Computed values

According to LAK on r2SCAN geometries, an O atom (bonded to 2 In, 1 Ga and 1 Zn; 3.95 Å from the defect) at an O vacancy holding one H (charge -1; as H on metal; the missing O was bonded to 1 In, 1 Ga and 2 Zn; nearest metals In at 1.8 Å, Zn at 2.0 Å, Zn at 2.3 Å, Ga at 2.7 Å and Ga at 3.5 Å) in amorphous multicomponent oxide with In, Ga and Zn cations in a mole ratio of 2:1:1 (remark: such values missed their lab check; a learned potential made the glass; it may ionize in a larger cell; metals trap two of the electrons, and in HSE06 such forms are almost never as stable as charge +1; the sign means little, as η is near 1) has a ¹⁷O quadrupole coupling constant (C_Q) of -0.64 MHz.